Computed values

LaBiAl2O6 (space group #44) by PBEsol -> formation energy -2.78 eV/atom
Hf8Co4Sn3Sb (space group #8) by r2SCAN+rVV10 -> formation energy -0.39 eV/atom
Hf2ZrFe6Al3 (space group #71) by optB88-vdW (remark: doubtful: it includes the strain energy of another functional's geometry) -> formation energy -0.41 eV/atom
InGaSb2 (space group #26) by SevenNet-l3i5+D3(BJ) (machine-learned potential) -> formation energy -0.06 eV/atom
Re6Fe6AlGa3 (space group #42) by PET-OMat-S (machine-learned potential) -> formation energy 0.11 eV/atom
CaAg4ZnGa2 (space group #166) by PBEsol -> formation energy -0.15 eV/atom
BiIO4 (space group #29) by MACE-MPA-0+D3(BJ) (machine-learned potential) -> formation energy -1.13 eV/atom
Mg3SnSe4 (space group I-42m) by PET-OMAD-S (machine-learned potential) -> formation energy -0.91 eV/atom
Au12ZnCu3 (space group Im-3m) by r²SCAN -> formation energy -0.05 eV/atom
Ca3Ir2Ge4 (space group #12) by PBEsol -> formation energy -0.67 eV/atom
Pb3CdS4 (space group #44) by PET-MAD-S 1.6 (machine-learned potential) -> formation energy -0.65 eV/atom
TiMn2O6 (space group #162) by r2SCAN+rVV10 (remark: not the ground state; doubtful: it includes the strain energy of another functional's geometry) -> formation energy -2.50 eV/atom
Hf2Ru6C (space group Fm-3m) by r2SCAN+SOC -> formation energy -0.38 eV/atom
YPdGa2 (space group Cmcm) by r2SCAN+D3(BJ) -> formation energy -0.89 eV/atom
Sn3Pb5S2Se4Te2 (space group #139) by PET-MAD-S 1.6 (machine-learned potential) -> formation energy -0.51 eV/atom
Sc4Cu4Al4InSn3 (space group #71) by PBEsol -> formation energy -0.38 eV/atom